the gas-phase ion-pair formation e⁻ + WCl5(SMe) → WCl5⁻ + SMe⁺ + e⁻ by r2SCAN-D4//ωB97X-D3(BJ) (remark: not checked against measurements) -> thermochemical threshold energy at 0 K 7.58 eV
dissociative ionization of gaseous W(OH) to W + OH⁺ + 2 e⁻ by electron impact by B2GP-PLYP-D3(BJ)//ωB97X-D3(BJ) (remark: not checked against measurements; includes a large, rough spin-orbit shift; a ground state's spin is unsure) -> thermochemical threshold energy at 0 K 17.57 eV